First-principles data

Q: What does DFT-r2SCAN give for ScLaBr4Cl2 (Pm, #6) (uniaxial strain ε = -0.75% along [001]) (remark: doubtful: the cell may not be fully relaxed)?
A: The hole eff. mass (directional harmonic avg.) is 2.224 m_0, the strain energy E_s is 0.714 meV per atom and the uniaxial tensile stress (negative in compression) is -0.101 GPa.

Task: estimate the mBJ result for the hafnium tin oxide HfSnO4 (P2/c, #13) (remark: doubtful).
Answer: hole eff. mass (directional harmonic avg.) 4.410 m_0

Q: What does rev-vdW-DF2 give for H12CuSnN2O6 (P-1, #2) (remark: doubtful)?
A: The hole eff. mass (directional harmonic avg.) is 3.187 m_0.

Task: estimate the DFT-PBEsol result for sulvanite-type Cu3TaSe4 (P-43m) (+2.4% uniaxial strain along [111]).
Answer: hole eff. mass (directional harmonic avg.) 0.600 m_0, strain energy E_s 1.998 meV per atom and uniaxial tensile stress (negative in compression) 1.219 GPa

Q: What does DFT (LDA) give for Be2AsI (P3m1, #156)?
A: The hole eff. mass (directional harmonic avg.) is 0.411 m_0, the Voigt–Reuss–Hill shear modulus is 23.62 GPa, the aggregate Young's modulus Y (VRH) is 59.03 GPa, the elastic stiffness constant C11 is 134.3 GPa and the elastic stiffness constant C12 is 44.93 GPa.

Task: estimate the PBE+D3(BJ) result for defect chalcopyrite Ga2CdSe4.
Answer: hole eff. mass (directional harmonic avg.) 0.283 m_0

Q: What does DFT (LDA) give for a nanosheet of Ga6TeSe2S3?
A: The hole eff. mass (directional harmonic avg.) is 2.560 m_0.

Task: estimate the vdW-DF-C09 result for SnPb4Se4Te (R3m, #160) (remark: doubtful).
Answer: hole eff. mass (directional harmonic avg.) 0.102 m_0